DFT results

a-Si₃N₄ surface bearing 4.3 NH₂ groups and 4.3 NH groups per nm², reaction N-H* + HfCp(NMe2)3 → N-Hf(C5H5)(NMe2)2* + HNMe2 (HfCp(NMe2)3 = (cyclopentadienyl)tris(dimethylamido)hafnium) at a full inhibitor layer of trichloro(propyl)silane (bound by Si(nPr)Cl3 + H* → SiC3H7Cl2* + HCl; 2.6 per nm²), 1.16 nm² cell, gas at 10 Pa; transition-state theory on HSE06-D3(BJ)//r2SCAN+rVV10 (remark: not checked against measurements; from a constrained structure, not a true saddle; its edge-sharing tetrahedra may be unusually reactive; one patch of a glass that a learned potential made; the final products' energy is unknown; the slab has a lower form; with estimated vibrations); base-10 logarithm of the per-site net rate in s⁻¹ at 150 °C, assuming no competing reactions: -36.5; base-10 logarithm of the per-site net rate in s⁻¹ at 250 °C, assuming no competing reactions: -30.3; base-10 logarithm of the per-site net rate in s⁻¹ at 350 °C, assuming no competing reactions: -26.1
SiO₂ on (001)-oriented Si₀.₅Ge₀.₅ strained to match the silicon lattice, Ge atom (bonded to 1 B at 2.07 Å, 2 Si at 2.43 to 2.44 Å and 1 Ge at 2.44 Å; bonded to the added B; 2.0 Å into the Si0.5Ge0.5 from the interface) at a Si dangling bond (backed by two Si and one Ge, a centre of the Pb family) with B in place of the Si (charge -1; spin moment 1 μB; 1.1 Å into the Si0.5Ge0.5 from the interface) in a stack; r2SCAN ΔSCF on HSE06 geometries (remark: atoms' shifts narrowly missed their lab check; one small model of the interface; the alloy is an ordered stand-in; the mean of any spin-split line); ΔEB(Ge 2p) with respect to the mean EB inside the Si₀.₅Ge₀.₅ without the defect: -0.56 eV
niobium indium carbide MAX phase [P6₃/mmc, #194]; r2SCAN + Boltzmann transport with electron-phonon scattering (remark: this method missed its lab check on Hall coefficients for a constant mean free path); ordinary RH (B ∥ a, B → 0, 295 K): -3.90 ×10⁻¹⁰ m³/C; normal Hall coefficient at 295 K in a weak magnetic field parallel to c (negative for n-type conduction): -0.174 ×10⁻¹⁰ m³/C; ordinary ⟨RH⟩ (295 K, B → 0, orientation average): -2.66 ×10⁻¹⁰ m³/C; phonon-limited μH at 295 K (from directional averages): 11 cm²/Vs
clean TiN(100), reaction Ta(NMe2)5 → C10H29N5Ta* + H* (by C-H scission, with the H going to the surface's N; Ta(NMe2)5 = pentakis(dimethylamido)tantalum), 1.16 nm² cell; optB88-vdW//r2SCAN+rVV10 (remark: r2SCAN+rVV10 missed its lab check on barriers; crowded by its periodic images); activation energy from the adsorbed state: 1.12 eV; saddle-point energy relative to the isolated reactants: -0.67 eV
β-Mo₂N(001) surface reaction MoNF₂(ad) + H(ad) → MoNF(ad) + HF(ad) (Mo/N termination); rev-vdW-DF2; transition-state Mo–F bond length for the bond being broken: 3.13 Å; length of the forming F-H bond in the transition state: 1.13 Å; ν‡ (magnitude of the imaginary frequency, fixed slab): 409 cm^-1; Q_ads^TS (Bader, net): -1.04 e; zero-point energy correction to the forward activation energy: -0.06 eV
transition state of the gas-phase silylation Ir(acac)(CO)2 + SiH2Cl2 → Ir(SiHCl2)(CO)2 + Hacac, singlet path, step 2 of 2; Hacac: acetylacetone (enol), acac: acetylacetonate; ωB97X-D3(BJ); separation of the hydrogen and oxygen atoms between which the reaction forms a bond: 1.76 Å; Mayer bond order of the H–O bond formed in the reaction: 0.06
α-cristobalite SiO2(101) with 4.9 single silanols per nm², etch step (*CH2)(*O)2SiF + HF(g) + H2O(g) → (*O)2SiF2 + *CH3 + H2O(g) (HF breaking the Si-C back bond, with H2O as the proton's relay; CH2 in place of one of the site's O neighbours), 1.63 nm² cell; r2SCAN+rVV10; zero-point energy contribution to the activation energy from the adsorbed state: -0.08 eV; difference in zero-point vibrational energy between the transition state and the separated reactants: 0.11 eV; zero-point correction to the co-adsorption energy of both molecules before reaction: 0.19 eV; ZPE correction to the reaction energy (separated reactants → separated products): 0.13 eV
chlorinated (110) surface of rutile TiO₂ bearing 2.6 Cl/nm² at terminal sites and 2.6 Cl/nm² at bridging sites, etch step *TiCl2 + *O + HF(g) + HF(g) → *TiCl2-F + *O-H + HF(g) (HF splitting its H-F bond over TiCl2 and O, with a second HF as the proton's relay), at a site where one Ti atom starts bonded to O at 1.83, O at 1.84, O at 1.96, O at 2.01, Cl at 2.47, Cl at 2.50 Å, 1.15 nm² cell; r2SCAN+rVV10 (remark: not checked against measurements; includes the strain of a crowded layer; other bonds change too; sensitive to the slab's thickness; the product isn't quite the equation's); overall reaction energy, separated reactants to separated products: -0.64 eV; ΔE from separated reactants to adsorbed products, prior to desorption: -1.74 eV; reaction energy of the product desorption step: 1.10 eV
clean Cu₂O(111) surface, ordered monolayer of the sulfonic acid C8H18O3S (R-SO3H → RSO3* + H*, R = octyl, H* on a surface anion); rev-vdW-DF2 (remark: this kind of calculation missed its lab check; a non-stoichiometric surface may be more stable; at one density or more, not every molecule is bonded to the surface; at one density or more, protons moved, so the layer isn't quite the equation's product; at one density or more, includes a rearrangement of the surface); grafting density that minimizes the energy per molecule (candidates 3.23 and 4.84): 3.23 molecules/nm²
aqueous oxidation of the Si-Si bond of SiH2(OH)-SiH2CH3 (a cluster model of carbon-doped silicon) by H2O2, 3 further explicit waters, etchant at 1 mol/L, multistep oxidation; DLPNO-CCSD(T)/CBS//B3LYP-D4 plus ωB97M-V/SMD solvation (remark: this method missed its lab check; the change with temperature is unreliable); log10 of the per-bond transition state theory rate in s⁻¹ at 80 °C in 1 M etchant: -5.8
P42/mnm phase of SnO₂ in which hydrogen substitutes for 1.56% of the oxygen atoms (8.6×10²⁰ dopants per cm³), periodic array of neutral dopants, at the undoped r2SCAN lattice, no spin-orbit coupling; HSE06 on r2SCAN geometries (remark: not checked against measurements); valence-band shift ΔEv relative to the undoped crystal, aligned at the host cores: -0.033 eV; Bloch character retained by the valence band edge: 96 %; H share of the VB edge: 0.0 %; CBM shift upon doping, with host-core alignment: 0.080 eV; band-unfolding weight of the CBM state: 95 %; H share of the CB edge: 1.4 %
TS1 (aqueous Si–O cleavage by HF₂⁻, Si(OSiH₃)₃-OH cluster model of SiO₂), 3 further explicit waters, etchant at 1 mol/L, associative path; at this point: Si-F forms and 2 H transfers; ωB97M-V/SMD//B3LYP-D4; Wiberg index of the scissile Si–O bond to the leaving group: 0.73; charge of the central Si in Knizia's intrinsic atomic orbital scheme: 1.90 e; leaving O atom charge (IAO): -0.88 e; Wiberg bond order (WBO) of the forming silicon–fluorine bond: 0.18
Pt2Mo-type VNi2 [Immm], (100) top surface, current along [010], single crystal with fully diffuse surfaces; r2SCAN + a Boltzmann size-effect model (remark: not checked against measurements; its bulk resistivity comes from a calculation that missed its lab check); ρ_film (5 nm, 295 K): 22.2 micro-ohm cm; ρ_film (10 nm, 295 K): 17.9 micro-ohm cm; ρ_film (20 nm, 295 K): 15.7 micro-ohm cm
NiSi (010) face, MnP-type, carrying 7.0 deposited hydrogen atoms per square nanometre, put down at random and annealed, mean of 2 samples, 114 Å² surface cell; r²SCAN; mean Ni-H bond length between added atoms and substrate: 1.65 Å; mean Si-H bond length between added atoms and substrate: 1.49 Å
cubic gallium monoarsenide, substitutional Mn on the Ga site, with the pure elements as reservoirs; HSE (remark: a hybrid suits this metal reservoir poorly; not checked against measurements); formation energy with the Fermi level at midgap: 0.04 eV; most stable charge state with the Fermi level at midgap: -1 e; energy of formation for net charge 0 with the electron chemical potential at the VBM: 0.50 eV; energy of formation for net charge -1 with the electron chemical potential at the VBM: 0.72 eV
[Mo(NO₃)(H₂O)₅]2+ in water, octahedral, quartet, ligand bound by 1 O; ligand, in any protonation state: nitrate; B3LYP-D4/C-PCM with 12 explicit outer waters; mean length of the bonds between Mo and ligand O: 2.133 Å; mean molybdenum–oxygen distance for inner-sphere water ligands: 2.131 Å; number of H-bonds donated by the solute to the outer waters: 8; number of solute–outer water hydrogen bonds with the solute as acceptor: 1
thermal (plasma-free) ALD of Ir on Ir(211), Ir(acac)(CO)₂ + B₂H₆ chemistry, doses: 10 Pa for 2 s then 100 Pa for 10 s, with 5 s purges, acac: acetylacetonate; a mean-field microkinetic model on rev-vdW-DF2 (worse than guessing on published processes) (remark: this model missed its lab check; every site acts as a step edge in the model; the precursor already loosens a ligand as it lands; the model has no sink for the precursor's carbon, so any that stays limits growth; saturation is unsure, as dense layers rebuild the surface; no growth of Ir, with solid B13C2 favoured; that may be false, as this functional puts deposition too far uphill); net Ir gain per ALD cycle at a substrate temperature of 100 °C: 0.00 atoms/nm²
diamond cubic Si [Fd-3m], B on Si's site next to a vacancy of Si, charge -1, spin 1, about C3v symmetry, nucleus: Si with 3 Si at 2.36 to 2.37 Å, with the most spin, mean of 3 alike; DD-PBE0 on HSE06 geometries (remark: the isotropic part lacks core polarization); ²⁹Si isotropic hyperfine coupling constant: -221 MHz; anisotropic ²⁹Si hyperfine constant b (A∥ = a + 2b): -17.3 MHz
hexagonal indium mononitride, substitutional Si on the N site, with the pure elements as reservoirs; rev-vdW-DF2 with HSE06 band edges (remark: an unsure finite-size correction; not checked against measurements); formation energy with the Fermi level at midgap: 0.56 eV; most stable charge state with the Fermi level at midgap: 4 e
a-InGaZnO (In:Ga:Zn = 5:1:6), O atom (bonded to 2 In and 1 Zn; to 2 In and 2 Zn without the defect; 1.87 Å from the defect) at interstitial H (charge -1; as a hydroxyl; nearest metals Zn at 2.3 Å, Zn at 2.4 Å, Zn at 2.8 Å, Zn at 2.8 Å and In at 2.8 Å); r²SCAN (remark: not checked against measurements; a learned potential made the glass; it may ionize in a larger cell; metals trap two of the electrons, and in HSE06 such forms are almost never as stable as charge +1; includes a lasting rearrangement of the glass; without the cell's charged background, about 0.2 eV higher per unit of positive charge; with the core hole its sign may differ); O 1s XPS binding energy shift (initial-state approximation) referenced to the mean of all O sites in the defect-free film: -0.18 eV; defect-induced initial-state shift in the O 1s binding energy of the same atom: -0.10 eV
Ba2Mg17 [R-3m], r2SCAN structure; PBEsol + Boltzmann transport with a constant mean free path (remark: the same calculation in r2SCAN missed its lab check); ordinary RH (B ∥ a, B → 0, 295 K): 3.84 ×10⁻¹⁰ m³/C; normal Hall coefficient at 295 K in a weak magnetic field parallel to c (negative for n-type conduction): 5.45 ×10⁻¹⁰ m³/C; ordinary ⟨RH⟩ (295 K, B → 0, orientation average): 4.38 ×10⁻¹⁰ m³/C
Y on the Hf sublattice paired with a missing O atom at the 180° ferroelectric domain wall on (100) in polar orthorhombic (Pca2₁) HfO₂, with the tetragonal pattern kept and the polar layers in register, charge +1, defect at (0.5, 0, 0.5) and (0.25, -0.25, 0.25) of the non-polar parent's cell, 3-fold O site, one defect per 51 Å² of wall, wall moving with oxygen staying in its cation tetrahedron; PBEsol on r2SCAN+rVV10 geometries (remark: not checked against measurements; depends on the cell's width); domain-wall motion barrier without the defect, for the same wall area: 0.321 eV
gaseous SiH2(SMe2), name: (dimethyl sulfide)dihydridosilicon; binary-encounter-Bethe (BEB) theory on Hartree-Fock orbitals with an ωB97M-V threshold (remark: not checked against measurements); maximum total electron ionization cross section σ_max: 14.0 Å²; electron energy E_max at peak ionization cross section: 62 eV
gas-phase ligand exchange Ti(N(CH3)2)2Cl2 + AlH3 → TiH(N(CH3)2)Cl2 + AlH2(N(CH3)2); collision-limit rate theory on ωB97M-V//ωB97X-D3(BJ) (remark: not checked against measurements; no saddle was found, and the real rate may be far lower; the pair may be trapped as a complex); upper bound on log10(reaction probability per collision) at 100 °C (high-pressure limit): -2.0; upper bound on log10(reaction probability per collision) at 200 °C (high-pressure limit): -1.3; upper bound on log10(reaction probability per collision) at 300 °C (high-pressure limit): -0.8; upper bound on log10(reaction probability per collision) at 400 °C (high-pressure limit): -0.5